Simulation summary

## UNi4Zn (F-43m)
PBEsol+SOC results
electronic DOS in a window of about ±0.4 eV centered on the Fermi energy: 1.261 states/eV per atom

## Y3Au2Ag3 (P31m)
r2SCAN+SOC results
electronic DOS in a window of about ±0.4 eV centered on the Fermi energy: 0.584 states/eV per atom

## Zr2IrPt3Si4 (P-4m2), neutral Si_i, 40-atom cell
HSE06 results
electronic DOS in a window of about ±0.4 eV centered on the Fermi energy: 0.193 states/eV per atom

## FeCo5 (R32)
optPBE-vdW results
electronic DOS in a window of about ±0.4 eV centered on the Fermi energy: 1.212 states/eV per atom
spin polarization around the Fermi energy: -42.70 %
maximum atom-resolved spin moment: 2.497 μB

## CoPd5 (R32), Mn substituting for Co, 1 in 4
PBEsol results
electronic DOS in a window of about ±0.4 eV centered on the Fermi energy: 1.363 states/eV per atom
spin polarization around the Fermi energy: -35.97 %
net spin magnetization integrated over the cell: 16.86 μB
maximum atom-resolved spin moment: 3.939 μB

## Cu2HgSnS2Te2 (Fmm2), Ga_Hg, 1 in 4
r2SCAN+SOC results
electronic DOS in a window of about ±0.4 eV centered on the Fermi energy: 0.161 states/eV per atom

## ScZr5Zn4 (P4/mmm), Hg_Zn (site 1 of 2), 1 in 16
r2SCAN results
electronic DOS in a window of about ±0.4 eV centered on the Fermi energy: 0.754 states/eV per atom

## Mg6Ga5N (R-3c), Al_Ga (10-fold site), 1 in 10
HSE06 results
electronic DOS in a window of about ±0.4 eV centered on the Fermi energy: 0.242 states/eV per atom

## ordered Ge1.5Si3.5C (P3m1), neutral V_Si (site 7 of 7), 48-atom cell
PBEsol results
electronic DOS in a window of about ±0.4 eV centered on the Fermi energy: 0.167 states/eV per atom

## AuAg5In2 (Pbam), neutral V_In, 32-atom cell
r2SCAN results
electronic DOS in a window of about ±0.4 eV centered on the Fermi energy: 0.279 states/eV per atom

## MnSnIn4S8 (R3m)
TM results
remark: not the ground state
electronic DOS in a window of about ±0.4 eV centered on the Fermi energy: 0.294 states/eV per atom
spin polarization around the Fermi energy: -50.80 %
maximum atom-resolved spin moment: 1.532 μB

## MgPt4NiPd3 (Fmm2)
PBEsol results
electronic DOS in a window of about ±0.4 eV centered on the Fermi energy: 1.161 states/eV per atom
spin polarization around the Fermi energy: -8.91 %
G_Hill: 80.63 GPa
isotropic Young's modulus in the Voigt–Reuss–Hill (VRH) scheme: 214.5 GPa
Γ-point frequency of the computational cell's topmost phonon branch: 315.9 cm^-1
maximum atom-resolved spin moment: 0.363 μB

## HfZrSe3Te (P-3m1), neutral V_Se (site 1 of 3), 36-atom cell
r2SCAN+D3(BJ) results
electronic DOS in a window of about ±0.4 eV centered on the Fermi energy: 0.338 states/eV per atom

## Ru3Ge7 (Im-3m), neutral Ge vacancy (7-fold site), 40-atom cell
SCAN results
electronic DOS in a window of about ±0.4 eV centered on the Fermi energy: 0.381 states/eV per atom

## Ca3Hf2TaN6 (C2/m), Sn substituting for Hf, 1 in 6
PBEsol results
remark: doubtful: it relaxed to a cell whose proportions differ from the given one's by over 8%
electronic DOS in a window of about ±0.4 eV centered on the Fermi energy: 0.165 states/eV per atom

## CrTi2NbN4 (P2/m)
HLE17 results
remark: doubtful
electronic DOS in a window of about ±0.4 eV centered on the Fermi energy: 0.610 states/eV per atom
spin polarization around the Fermi energy: 23.43 %
maximum atom-resolved spin moment: 3.030 μB